{"compound": "ordered Sc0.25In0.25Al0.5N", "space_group": "R3m", "method": "DFT (PBEsol)", "calculated Eg [eV]": 1.5}
{"compound": "ordered Mg0.5Zn0.5O", "space_group": "P-4m2", "system": "biaxially strained by -2% in the (100) plane", "experimental value": "Mg0.5Zn0.5O (alloy): band gap = 4.5 eV (film, metastable solid solution)", "method": "DFT (PBE)", "calculated Eg [eV]": 1.7}